First-principles data

PbCdH4 (P4/mmm), at a pressure of 6 GPa by PBEsol => calculated energy gap 0.00 eV
trigonal GaCu$_2$ScO$_4$ (P$\bar{3}$m1, #164), at 12 GPa by GW (G0W0@PBE) => calculated energy gap 2.57 eV
trigonal Cd$_3$S$_2$Te (P$\bar{3}$m1, #164) by HSE03 => calculated energy gap 0.00 eV
orthorhombic AlY$_2$ScN$_4$ (Cmmm, #65) by r2SCAN => calculated energy gap 0.83 eV
trigonal Sn$_2$WNbSe$_8$ (P3m1, #156), at 6 GPa by PBE+D3(BJ) => calculated energy gap 0.00 eV
monoclinic HfTiCN (Pm, #6) by LDA => calculated energy gap 0.00 eV
chalcopyrite ZnSnP2 (I-42d) by PBE0@PBE => calculated energy gap 2.22 eV [experimental value: band gap = 1.66 eV (chalcopyrite, at Γ)]
rhombohedral InScN$_2$ (R$\bar{3}$m, #166), +2% biaxial strain in the (0001) plane by GW (G0W0@PBE) => calculated energy gap 2.67 eV
PbSb2O6-type CaSb$_2$O$_6$ (P$\bar{3}$1m, #162), +0.75% uniaxial strain along [1-100] by PBEsol => calculated energy gap 2.77 eV [experimental value: unstrained CaSb2O6 (layered structure, P-31m): band gap = 3.6 eV]
2H-WS$_2$ by GW (G0W0@PBEsol) => calculated energy gap 1.39 eV [experimental value: band gap = 1.4 eV (bulk, indirect)]
tetragonal SnGe (I$\bar{4}$m2, #119), +1.6% biaxial strain in the (001) plane by r2SCAN => calculated energy gap 0.00 eV
orthorhombic Sb$_2$GaP$_3$ (Imm2, #44), on the lattice of In2GaP3 by RPBE+D3 => calculated energy gap 0.00 eV